DFT results

In5PtY3 (P31m, trigonal) by SCAN+rVV10 => density of states within about 0.4 eV of the Fermi energy 0.273 states/eV per atom
GaNaSi (11-20) (P63/mmc, hexagonal), 4.1 Å film by DFT (PBEsol) => ionisation energy 3.30 eV
Pb2STe (Pmc21), Bi substituting for Pb (6-fold site), 1 in 16 by DFT (r2SCAN) => substitution energy E_sub 1.21 eV
Ni6PdPt2 (100) (P42/mnm, tetragonal), 11.5 Å film by EAM (force field) => specific surface energy 2.47 J m⁻²
AlYO3, (010) slab, about 11 Å thick (on the ordered crystal's own axes) by vdW-DF3-opt1 => ionisation energy 6.39 eV
Ba3LaSn2O9 (P-3m1), Al substituting for Sn, 1 in 4 by DFT (PBEsol) => substitution energy E_sub -1.23 eV
Zn2BaSiGeO7 (P21/m, monoclinic) by DFT (PBEsol) => V/N 14.5 Å³ per atom
SnHf4S7Se3 (P3m1, trigonal), point defect Zr_Hf (site 3 of 4), 1 in 12 by HSE06+D3(BJ) => substitution energy E_sub 0.05 eV